HSE06 run on N on O's site in amorphous InGaZnO4 of low density (4.75 g/cm³), mean over sites (remark: a learned potential made the glass; not checked against measurements, and a related check on crystals missed) finished: reaction energy of filling the O vacancy (negative if favourable) (from ½N2, charge 0 when empty and -1 when filled, Fermi level at the conduction band minimum) = 0.47 eV